Calculations on an O atom (bonded to 3 In and 1 Zn; 2.89 Å from the defect) at interstitial H (charge -1; as H on metal; nearest metals Zn at 1.8 Å, In at 2.0 Å, In at 2.4 Å, Ga at 2.7 Å and Ga at 2.7 Å) in amorphous InGaZnO4 (cooled at 3 K/ps) with LAK on r²SCAN geometries (remark: such values missed their lab check; a learned potential made the glass; usually not the lowest form at this charge) yield a ¹⁷O quadrupolar coupling constant C_Q of -2.15 MHz. Calculations on an O atom (bonded to 3 In and 1 Zn; 2.88 Å from the defect) at an O vacancy holding two H (charge 0; as two H on metals; the missing O was bonded to 1 In and 2 Ga; nearest metals Ga at 1.8 Å, In at 2.1 Å, Ga at 2.5 Å, Zn at 3.3 Å and Ga at 3.4 Å) in amorphous 2:3:1 indium-gallium-zinc oxide with HSE06 on r²SCAN geometries (remark: such values missed their lab check; a learned potential made the glass) yield a ¹⁷O quadrupolar coupling constant C_Q of 1.77 MHz. Calculations on an O atom (bonded to 2 In and 2 Zn; 2.99 Å from the defect) at interstitial H (charge -1; as a hydroxyl; nearest metals In at 2.6 Å, In at 2.7 Å, Zn at 2.8 Å, Ga at 2.8 Å and Zn at 3.2 Å) in amorphous 2:1:1 indium-gallium-zinc oxide with LAK on r²SCAN geometries (remark: such values missed their lab check; a learned potential made the glass; it may ionize in a larger cell; metals trap two of the electrons, and in HSE06 such forms are almost never as stable as charge +1) yield a ¹⁷O quadrupolar coupling constant C_Q of 1.78 MHz. Calculations on an O atom (bonded to 1 In and 2 Zn; to 2 In and 3 Zn without the defect; 1.60 Å from the defect) at interstitial H (charge -1; as a hydroxyl; nearest metals Zn at 2.3 Å, In at 2.5 Å, In at 2.6 Å, In at 2.8 Å and In at 2.8 Å) in amorphous ternary oxide containing indium and zinc in a mole ratio of 1 to 1 with r2SCAN (remark: such values missed their lab check; a learned potential made the glass; metals trap two of the electrons, and in HSE06 such forms are almost never as stable as charge +1; includes a lasting rearrangement of the glass; the sign means little, as η is near 1) yield a ¹⁷O quadrupolar coupling constant C_Q of -4.18 MHz and an asymmetry parameter of the nuclear quadrupole interaction of 0.92. With LAK on r²SCAN geometries, we obtain for an O atom (bonded to 3 Ga; 3.81 Å from the defect) at an O vacancy holding one H (charge -1; as H on metal; the missing O was bonded to 4 Ga; nearest metals Ga at 1.9 Å, Ga at 2.1 Å, Ga at 2.2 Å, Ga at 2.3 Å and Ga at 3.2 Å) in amorphous Ga2O3 (remark: such values missed their lab check; a learned potential made the glass; metals trap two of the electrons, and in HSE06 such forms are almost never as stable as charge +1) a ¹⁷O quadrupolar coupling constant C_Q of 5.65 MHz.